First-principles data

Q: What does optB88-vdW//r²SCAN+rVV10 give for the reaction Hf(NEtMe)4 → C12H31HfN4* + H* (by C-H scission; Hf(NEtMe)4 = tetrakis(ethylmethylamido)hafnium) on clean Ru(0001) (lateral cell area: 1.01 nm²) (remark: not checked against measurements)?
A: The final-state energy with products adsorbed, relative to reactants at infinite separation is -3.49 eV.

Task: estimate the RPBE//rev-vdW-DF2 result for the reaction Mo((CH3)3CN)2(N(CH3)2)2* + H* → Mo((CH3)3CN)2(N(CH3)2)* + HN(CH3)2* on Mo(111) (remark: this method puts whole depositions too far uphill).
Answer: reaction energy for separately adsorbed reactants and products -2.31 eV